crystal & symmetry & case & theory & remark & result \\
\hline
diamond cubic silicon & - & Cᵢ-Zn_Si pair, net spin 1 μB at charge -1 and 0 μB at charge -2, in a metastable form at charge -1 & DD-r²SCAN & the same atoms are lower as another defect & transition level above valence band (-1/-2) 1.00 eV; transition level below conduction band (-1/-2) 0.15 eV \\
perovskite BaTiO₃:Ca,Hf (6 Ca_Ba + 6 Hf_Ti per 8 f.u.) & - & one quasi-random cell, stress-free, space group Cc & r²SCAN+rVV10 & not checked against measurements & share of O in the valence band edge 0.94; share of Hf in the valence band edge 0.05; share of Ti in the conduction band edge 0.69; share of Hf in the conduction band edge 0.18; share of O in the conduction band edge 0.08 \\
near-interfacial V_Si center in a HfSiO₄-on-Si(001) stack & - & 8.6 Å into the Si from interface 1, the upper (001) face of Si against HfSiO4, at a site bonded to 4 Si, Fermi level at the VBM of Si, against Si & DFT (r2SCAN) & one site in one model; not checked against measurements & formation energy (charge +1) 3.91 eV; formation energy (charge 0) 3.96 eV; formation energy (charge -2) 5.15 eV \\
amorphous InGaZnO₄ with a surface OH density of 6.9 nm⁻² & - & Al atom (in AlCl; bonded to Cl, and to 3 O of the surface) of the adsorbed product of the step O-H* + O-AlMeCl* → (O)2AlCl* + CH4 (earlier: AlMe2Cl monomer binds at O-H and loses Me as CH4), coverage 0.86 per nm² & PBEsol ΔSCF on r²SCAN+rVV10 geometries & not checked against measurements; one small patch, and a learned potential made the glass; the surface is metastable, as it has a lower form; the product may have lower forms & core-level Al 2p3/2 binding-energy shift (relative to Al bonded to 2 C and Cl in gaseous AlMe2Cl) -2.13 eV \\
bare AlN(10-10) & - & surface Al atom (bonded to 3 N, and to C of the adsorbate; level with the adsorbate-free surface's top heavy atom) beside intact adsorbed GaEt3, coverage 1.08 per nm² & PBEsol ΔSCF on r²SCAN+rVV10 geometries & its lab check passed, but had no case like this; its calibration, in a metal, may not carry over; at best metastable, as a reacted form is lower & core-level Al 2p3/2 binding energy (from the vacuum level of the adsorbate-free surface, calibrated to one measured line) 78.02 eV \\
an O vacancy near the interface of SiO2 on Si0.5Ge0.5(001) strained to Si & - & 2.0 Å into the amorphous SiO2 from interface 1, total charge +1, reaction: among the atoms of Si-H-Si, a step that breaks Si-H and forms Si-Si and O-H & hybrid DFT (HSE06) & one path at one site in one model; a more direct path may be much lower; not checked against measurements & forward barrier 2.70 eV \\
amorphous In-Ga-Zn-O (In:Ga:Zn = 10:1:1) & - & In atom (bonded to 6 O; 3.62 Å from the defect) at interstitial H (charge +1; as a hydroxyl; nearest metals In at 2.7 Å, In at 2.7 Å, In at 2.7 Å, In at 3.2 Å and In at 3.2 Å) & HSE06 on r²SCAN geometries & such values missed their lab check, which had only other elements; a learned potential made the glass; the structure isn't a minimum in HSE06 & quadrupole coupling C_Q of ¹¹⁵In -175 MHz \\
Al₇BN₈ & Cm & Pdᵢ defect, an ordered alloy & DFT (r2SCAN) & the spin is unsure; a lower state may be missing & unpaired electrons (charge +4) 0.0; unpaired electrons (charge +2) 0.0; unpaired electrons (charge +1) 1; unpaired electrons (charge 0) 0.0; local moment on the Pd atom (charge +1, in its PAW sphere) 0.47 μB \\
P(CH₃)₃ adsorbed on the Al/Cu-terminated (001) surface of η2-CuAl, indexed with b < c < a & - & - & optB88-vdW//rev-vdW-DF2 & the same calculation in rev-vdW-DF2 missed its lab check & adsorption energy (negative if bound) -1.42 eV; formation energy (against CH4(g), PH3(g) and H2(g)) -0.08 eV \\
zinc-blende indium phosphide & - & Ge_P defect, charge 0, spin 1/2, about C1 symmetry, nucleus: P with 4 In at 2.55 to 2.58 Å, 4.13 Å from the atom with the most spin & r²SCAN on HSE06 geometries & sensitive to the k-mesh; the isotropic part lacks core polarization & isotropic ³¹P hyperfine coupling a 26.1 MHz; axial ³¹P hyperfine coupling b (A∥ = a + 2b) 15.7 MHz \\
reaction Ru(acac)2(CO)₂* → Ru(acac)2(CO)* + CO* on Ru(0001) precovered with 13.2 Al per nm² & - & 1.59 nm² cell, acac: acetylacetonate & harmonic transition-state theory on rev-vdW-DF2 & this method missed its lab check on clean surfaces' barriers; the surface itself rearranges; the barrier may be far too high, as the path may not begin at the reactant's lowest pose; the search may have missed a lower arrangement of the layer; may be too fast, as any rise to the separated fragments isn't counted & log10 of the forward rate constant in s⁻¹ (200 °C) -3.1; log10 of the forward rate constant in s⁻¹ (300 °C) -0.2; log10 of the forward rate constant in s⁻¹ (400 °C) 1.8 \\
Si vacancy near the SiO₂/SiC (4H) interface on the polar faces, structure model 4 & - & 1.3 Å into the 4H-SiC from interface 2, the C face, (000-1), of 4H-SiC against SiO2, at a site bonded to 4 C & DFT (r2SCAN) & one site in one model; one charge is only metastable; the defect moves or rebonds away from this site; the same calculation in HSE06 missed its lab check & transition level above valence band of 4H-SiC (-1/-2) 3.14 eV; transition level above valence band of 4H-SiC (-2/-3) 3.51 eV \\
ordered Hf₀.₅Zr₀.₅O₂ & Pc & Hᵢ-Mg_Hf pair, net spin 1 μB at charge -2 and 0 μB at charge -3 & HISS & one charge is never the lowest (negative U); the pair isn't bound at some charges; one vibration describes it poorly; from an extrapolated curve; such barriers missed their lab check, and real ones can be far lower & classical capture barrier from the configuration-coordinate curves (electron capture at charge -2) 0.39 eV; Marcus capture barrier (electron capture at charge -2) 0.01 eV \\
gaseous CuC9H15N2, the monomer of Cu3(C9H15N2)3 (C9H15N2 has SMILES CC(C)c1cc(C(C)C)[n-]n1) & - & from the crystal with space group P21/c, 4 formula units per primitive cell & rev-vdW-DF2 & - & dipole moment 4.08 D \\
bare molybdenum (110) substrate & - & band of the Mo-C stretch of CH3 bonded to Mo and Si (mixed with the skeletal bend at Si bonded to three C and three Mo; symmetric Mo-Si stretch of Si bonded to three C and three Mo; one mode per cell) at the reacting site before the step Cl* + SiMe3* → SiMe3Cl (earlier: SiMe3Cl dissociates at its bond to Cl), 1.1 nm² cell & rev-vdW-DF2 & - & mean length of the stretching bonds 2.629 Å \\
alpha-Al2O3 & R-3c & Re on Al's site, charge -1, spin 1/2, about C1 symmetry, nucleus: O with 3 Al at 1.81 to 2.01 Å and 1 Re at 2.08 Å, 2.08 Å from the atom with the most spin & DD-PBE0 on HSE06 geometries & - & isotropic ¹⁷O hyperfine coupling a -6.72 MHz; axial ¹⁷O hyperfine coupling b (A∥ = a + 2b) -6.22 MHz; quadrupole coupling eQVzz/h of ¹⁷O 2.17 MHz; net spin on the atom (in its Voronoi cell) 0.047 electrons \\
baddeleyite (zirconia) & - & Ir_Zr defect, charge -2, spin 1/2, about C1 symmetry, nucleus: Zr with 7 O at 2.05 to 2.22 Å, 3.58 Å from the atom with the most spin & hybrid DFT (HSE06) & hardly checked against measurements for such a metal; this charge is never the stable one; the isotropic part is numerically unsure by about 3 MHz; the isotropic part lacks core polarization & principal ⁹¹Zr hyperfine value (smallest in size) -4.02 MHz; principal ⁹¹Zr hyperfine value (middle in size) -4.11 MHz; principal ⁹¹Zr hyperfine value (largest in size) -6.48 MHz \\
Al,H-codoped polar orthorhombic HfO₂ (Pca2₁) with Al on 6.25% of cation sites and H on 3.12% of anion sites & - & stress-free, one quasi-random Hf30Al2O62H2 cell, uniform polarization reversal with the polar and spacer layers swapping roles & r²SCAN+rVV10 & this method missed its lab check; another path to the same state is lower; real films switch at far lower fields & intrinsic coercive field from the path's steepest slope (forward) 17.1 MV/cm; intrinsic coercive field from the path's steepest slope (backward) 11.8 MV/cm \\
InH₂(CH₃) + AlH₃ → InH₃ + AlH₂(CH₃) (gas-phase ligand exchange) & - & - & PBE0-D3(BJ)//ωB97X-D3(BJ) & not checked against measurements & reaction enthalpy at 298 K -25.4 kJ/mol \\
bare (110) surface of GaSb & - & etch step *GaBr + HBr(g) → *GaBr-Br + H (on 1 Sb), where Br is shared with Ga (HBr splitting its H-Br bond; once the site has reacted with 1 HBr), 1.58 nm² cell & r²SCAN+rVV10 & the molecule first splits at other atoms; the saddle covers only a later part of the step; charges from the smooth valence density & Bader charge of the reacting Ga atom at the transition state 0.77 e; Bader charge of the reacting Sb atom at the transition state 0.08 e; Bader charge of the reacting Br atom at the transition state -0.60 e; Bader charge of the reacting H atom at the transition state -0.24 e \\
amorphous SiO₂ with a surface OH density of 4.1 nm⁻² & - & C atom (in C2H5OSb; bonded to 2 H, O and C) of the adsorbed product of the step O-H* + O-Sb(OEt)2* → (O)2Sb(OEt)* + EtOH (earlier: Sb(OEt)3 binds at O-H and loses OEt as EtOH), coverage 0.69 per nm² & HSE06 ΔSCF on r²SCAN+rVV10 geometries & not checked against measurements; one small patch, and a learned potential made the glass; the surface is metastable, as it has a lower form; the product may have lower forms; less sure, as electrons probably drifted into a level that the hole pulls down & core-level C 1s binding-energy shift (relative to C bonded to 2 H, O and C in gaseous Sb(OEt)3) -0.08 eV \\
NO adsorbate on the clean (111) surface of palladium & - & coverage 0.95 per nm², intact & RPBE & the same calculation in r2SCAN+rVV10 missed its lab check & adsorption energy (negative if bound) -1.85 eV \\
amorphous In-Ga-Zn-O (In:Ga:Zn = 1:4:1) & - & O atom (bonded to 1 In and 2 Ga at 1.82 to 2.11 Å), defect-free, quenched sample 5 & r²SCAN with semicore states & such values missed their lab check; a learned potential made the glass & quadrupole coupling C_Q of ¹⁷O 4.83 MHz \\
the reaction Al(acac)Cl* → Al(acac)* + Cl* on Al-terminated NiAl(100) & - & acac: acetylacetonate & harmonic transition-state theory on optB88-vdW//rev-vdW-DF2 & the same calculation in rev-vdW-DF2 missed its lab check on barriers; an earlier saddle may be higher & log10 of the forward rate constant in s⁻¹ (200 °C) 5.6; log10 of the forward rate constant in s⁻¹ (300 °C) 6.9; log10 of the forward rate constant in s⁻¹ (400 °C) 7.8; log10 of the backward rate constant in s⁻¹ (300 °C, per site at unit coverages) 11.5 \\
anatase TiO₂ co-doped with 1 Y substituting for Ti and 1 interstitial Li per 16 formula units & - & lowest arrangement found, stress-free, space group P1, the ideal anatase cell's axes a ≤ b & DFT (PBEsol) & not checked against measurements; the cell is polar, so this may be a frozen ferroelectric's response; includes local shifts around the defects & ionic polarization from formal charges 2.8 μC/cm² \\
amorphous In-Zn mixed oxide with a molar In-to-Zn ratio of 2:1 & - & O atom (bonded to 4 In; 3.98 Å from the defect) at interstitial H (charge -1; as a hydroxyl; nearest metals Zn at 2.4 Å, In at 2.6 Å, In at 2.7 Å, Zn at 2.8 Å and In at 2.9 Å) & DFT (r2SCAN) & such values missed their lab check; a learned potential made the glass; it may ionize in a larger cell; metals trap two of the electrons, and in HSE06 such forms are almost never as stable as charge +1; includes a lasting rearrangement of the glass & quadrupole coupling C_Q of ¹⁷O 2.07 MHz; field-gradient asymmetry η 0.76 \\
amorphous In-Ga-Zn-O (In:Ga:Zn = 1:3:6) & - & Zn atom (bonded to 4 O; 2.65 Å from the defect) at interstitial H (charge -1; as a hydroxyl; nearest metals Zn at 2.6 Å, Zn at 2.6 Å, Zn at 2.6 Å, Ga at 2.7 Å and Zn at 2.7 Å) & DFT (r2SCAN) & not checked against measurements; a learned potential made the glass; metals trap two of the electrons, and in HSE06 such forms are almost never as stable as charge +1; includes a lasting rearrangement of the glass; without the cell's charged background, about 0.2 eV higher per unit of positive charge; with the core hole its sign may differ & initial-state Zn 1s binding-energy shift (relative to its element's mean in the defect-free film) 0.01 eV; initial-state Zn 1s binding-energy shift (relative to the same atom without the defect) -0.16 eV \\
bare Ge(100) in the p(2×2) buckled-dimer reconstruction & - & surface Ge atom (bonded to H and 3 Ge; 0.4 Å below the adsorbate-free surface's top heavy atom) beside the adsorbed product of the step NH3 → NH2* + H* (NH3 dissociates at a bond to H), coverage 0.78 per nm² & r²SCAN ΔSCF on r²SCAN+rVV10 geometries & a 3p hole stands in for the 3d one; the product may have lower forms & core-level Ge 3d5/2 binding energy (from the vacuum level of the adsorbate-free surface, calibrated to one measured line) 33.94 eV; core-level Ge 3d5/2 binding-energy shift (relative to the substrate's own line) 0.14 eV; initial-state part of the Ge 3d5/2 shift (relative to the substrate's own line) -0.03 eV; final-state (screening) part of the Ge 3d5/2 shift (relative to the substrate's own line) 0.17 eV \\
MgO (magnesium oxide) & Fm3̄m & Hg_Mg defect, net spin 1 μB at charge +1 and 0 μB at charge 0 & HISS & from an extrapolated curve; such barriers missed their lab check, and real ones can be far lower & classical capture barrier from the configuration-coordinate curves (hole capture at charge 0) 0.03 eV \\
monoclinic HfO2 & P21/c & Ti on Hf's site next to interstitial N, charge +2, spin 1/2, about C1 symmetry, nucleus: N with 2 O at 1.35 to 1.36 Å, 3 Hf at 2.43 to 2.93 Å and 1 Ti at 2.59 Å, part of the defect and with the most spin & hybrid DFT (HSE06) & - & isotropic ¹⁴N hyperfine coupling a 45.3 MHz; axial ¹⁴N hyperfine coupling b (A∥ = a + 2b) 42.8 MHz; quadrupole coupling eQVzz/h of ¹⁴N 5.11 MHz; field-gradient asymmetry η 0.38; net spin on the atom (in its Voronoi cell) 0.680 electrons; net s spin on the atom (in its PAW sphere) 0.024 electrons \\
4H-silicon carbide & P6₃mc & Mg_Si-B_C pair, on the hexagonal site of C and the hexagonal site of Si, net spin 0 μB at charge +3 and 1 μB at charge +2, in a metastable form at charge +2 & HISS & it has rearranged away from the named sites; the same atoms are lower as another defect; one charge is never the lowest (negative U); such values missed their lab check & emission width at 0 K (electron capture at charge +3) 0.40 eV; emission width at 0 K (hole capture at charge +2) 0.43 eV \\
the aqueous conversion of [Zr(C4H3O6)(OH)2(H2O)2]⁻ (capped trigonal prismatic, singlet, ligand bound by 1 alcohol O, 1 alcohol OH and 1 carboxyl O, protonated at coordinated alcohol O) to [Zr(C4H4O6)(OH)3]⁻ (octahedral, singlet, ligand bound by 1 alcohol OH and 2 carboxyl O, protonated at alcohol O and coordinated alcohol O) & - & balanced by liquid water; ligand, in any protonation state: L-tartrate & ωB97M-V/SMD//B3LYP-D4 with 12 explicit outer waters and a learned potential's vibrations & not checked against measurements; unsure by about 10 kJ/mol & standard Gibbs energy change at 25 °C 24.0 kJ/mol \\